1. Mo(CO)₆/α-cristobalite SiO₂(101) with 4.9 F nm⁻², adsorbed as the whole molecule, 0.61 per square nanometre: r²SCAN+rVV10 net charge of the adsorbed species by Bader partitioning 0.01 e, vacuum level shift ΔE_vac due to adsorption -0.13 eV
2. CH2CC adsorbed on Al/Cu-terminated θ-CuAl2(101): rev-vdW-DF2 net charge of the adsorbed species by Bader analysis -2.58 e, ΔΦ upon adsorption (1 adsorbate per 1.41 nm²) -0.14 eV, highest unscaled harmonic adsorbate frequency ω_max 3086 cm^-1
3. GaEt3 adsorbed on fluorinated bixbyite Y2O3(111), with 3.1 bridging F per nm², coverage 0.52 per nm², intact: r²SCAN+rVV10 net charge of the adsorbed species by Bader partitioning -0.11 e, vacuum level shift ΔE_vac due to adsorption 0.13 eV
4. AlMe2(OiPr) adsorbed on bare wurtzite ZnO(10-10), coverage 0.75 per nm², intact: r²SCAN+rVV10 net charge of the adsorbed species by Bader partitioning 0.11 e, vacuum level shift ΔE_vac due to adsorption -0.11 eV
5. HfCp(NMe2)3 adsorbed on fluorinated bixbyite In2O3(111), with 3.4 bridging F per nm², coverage 0.56 per nm², intact: r²SCAN+rVV10 (remark: a bond of the surface opens) net charge of the adsorbed species by Bader partitioning 0.31 e, vacuum level shift ΔE_vac due to adsorption -1.05 eV
6. GaMe3 adsorbed on Pt(111), with a quarter layer of O in fcc hollows (2×2), adsorbed as the whole molecule, 0.94 per square nanometre: r²SCAN+rVV10 (remark: at best metastable, as a reacted form is lower in r2SCAN+rVV10) net charge of the adsorbed species by Bader partitioning 0.14 e, change in work function on adsorption (ΔΦ) -0.18 eV
7. GeH₄ adsorbed at the bare (110) facet of GaAs, adsorbed as the whole molecule, 0.74 per square nanometre: r²SCAN+rVV10 net charge of the adsorbed species by Bader partitioning 0.02 e, vacuum level shift ΔE_vac due to adsorption -0.30 eV
8. AlI3 adsorbed on Al/Co-terminated CoAl(110) precovered with 3.3 PF3 per nm², 0.91 nm² cell: rev-vdW-DF2 (remark: an adsorbed state may be short-lived) net charge of the adsorbed species by Bader analysis 0.25 e, ΔΦ_ads -0.02 eV, highest unscaled harmonic adsorbate frequency ω_max 386 cm^-1
9. AlH(CH₃)₂(ads) on (Al,Ni)-terminated NiAl(110) with CH₃(ads) already present at 5.3 nm⁻², surface cell area 0.94 nm²: rev-vdW-DF2 net charge of the adsorbed species by Bader analysis 0.17 e, ΔΦ_ads 0.19 eV, highest unscaled harmonic adsorbate frequency ω_max 2995 cm^-1
10. surface-bound CN on aluminum-terminated Ni₂Al₃(101̄1): rev-vdW-DF2 net charge of the adsorbed species by Bader analysis -2.42 e, ΔΦ upon adsorption (1 adsorbate per 1.21 nm²) 0.17 eV, highest unscaled harmonic adsorbate frequency ω_max 1248 cm^-1
11. HCOO on CO/Ru(101̄5) at a precoverage of 8.9 CO/nm², surface cell area 1.35 nm²: rev-vdW-DF2 (remark: the search may have missed a lower arrangement of the layer) net charge of the adsorbed species by Bader analysis -0.55 e, ΔΦ_ads -0.18 eV, highest unscaled harmonic adsorbate frequency ω_max 2969 cm^-1
12. SiH₄ adsorbate on the Si-terminated (011) surface of PtSi (axis setting b < a < c) precovered with 5.7 F atoms per nm², surface cell area 1.58 nm²: rev-vdW-DF2 (remark: the surface itself rearranges; the layer rearranges into a lower form than its reference; it may split as it lands) net charge of the adsorbed species by Bader analysis 0.05 e, ΔΦ_ads -0.14 eV, highest unscaled harmonic adsorbate frequency ω_max 2200 cm^-1
13. RuH₂(PF₃)₂ adsorbate on the Al/Ru-terminated RuAl(110) facet: rev-vdW-DF2 (remark: a bond is so stretched that an adsorbate may be little more than its pieces; a ligand is bound by another atom than usual) net charge of the adsorbed species by Bader analysis -0.81 e, ΔΦ upon adsorption (1 adsorbate per 1.01 nm²) 0.43 eV, highest unscaled harmonic adsorbate frequency ω_max 1566 cm^-1
14. CH2CCC adsorbed on Co/Si-terminated CoSi2(110): rev-vdW-DF2 net charge of the adsorbed species by Bader analysis -1.63 e, ΔΦ upon adsorption (1 adsorbate per 1.21 nm²) -0.16 eV, highest unscaled harmonic adsorbate frequency ω_max 3107 cm^-1
15. adsorbed CH₃CH(CH₃)OH on Ir(111) bearing 1.9 preadsorbed 1,1,1,5,5,5-hexafluoroacetylacetonate (hfac) groups per nm², 1.61 nm² cell, hfac: hexafluoroacetylacetonate: rev-vdW-DF2 net charge of the adsorbed species by Bader analysis 0.21 e, ΔΦ_ads -0.43 eV, highest unscaled harmonic adsorbate frequency ω_max 3279 cm^-1
16. adsorbed N₂H₄ on Rh(211) bearing 1.7 preadsorbed 1,1,1,5,5,5-hexafluoroacetylacetonate (hfac) groups per nm², 1.78 nm² cell, hfac: hexafluoroacetylacetonate: rev-vdW-DF2 (remark: the layer rearranges into a higher form than its reference, and a lower one may exist; the layer has a lower arrangement that the search missed; the search may have missed a lower arrangement of the layer) net charge of the adsorbed species by Bader analysis 0.39 e, ΔΦ_ads -0.38 eV, highest unscaled harmonic adsorbate frequency ω_max 3403 cm^-1